Simulation summary

| crystal | space group | case | functional | remark | result |
|---|---|---|---|---|---|
| rhombohedral MnSbS₃ | R-3, rhombohedral | - | r2SCAN+rVV10 | - | hole mass (harmonic mean over directions) 1.053 m_e; largest spin moment on one atom 3.022 μB |
| Tl2VO3 | Pnma | - | r2SCAN meta-GGA | - | net moment 0.17 μB per atom |
| monoclinic SnCdCu₂O₄ | C2/m, monoclinic | +1.5% biaxial strain in the (001) plane | r2SCAN meta-GGA | - | longest distance from Sn to its first shell of neighbours 2.140 Å; strain normal to the (001) plane -1.614 % |
| ZrRu6Si6 | P6/mmm | - | DFT (PBEsol) | - | density of states within about 0.4 eV of the Fermi level 0.870 states/eV per atom; spin polarisation near the Fermi level -0.81 %; largest spin moment on one atom 0.107 μB |
| rhombohedral ZnCdO₂ | R3m, rhombohedral | - | MACE-MPA-0 (machine-learned potential) | - | volume 14.6 Å³ per atom |
| rhombohedral AgNaClBr | R3m, rhombohedral | +3% biaxial strain in the (0001) plane, other dimensions held | DFT (PBEsol) | - | calculated smallest direct gap 2.047 eV |
| tetragonal Sn₅InY₂ | I4/mmm, tetragonal | - | DFT (PBEsol) | doubtful: it includes the strain energy of another functional's geometry | energy of formation -0.51 eV per atom |
| rhombohedral Hg₄CdS₅ | R3m, rhombohedral | - | r2SCAN0 | - | calculated band gap 1.53 eV |
| trigonal Pb₂SeCTe₅ | P3m1, trigonal | - | optB88-vdW | - | energy of formation 0.35 eV per atom |
| TiNbFe4 | F-43m | - | DFT (PBE) | - | density 7.798 g/cm³; mean distance to the nearest neighbour 2.528 Å; lattice constant a 6.769 Å; mean distance from the Ti site to its 16 nearest neighbours 2.837 Å |
| monoclinic Ti₄Si₃Ge | P2/m, monoclinic | +1.5% uniaxial strain along [100] | DFT (PBE) | - | volume 15.2 Å³ per atom |
| CoMn | R-3m | +2.4% shear strain between [11-20] and [0001] | LDA (VWN) | doubtful | net moment 0.00 μB per atom |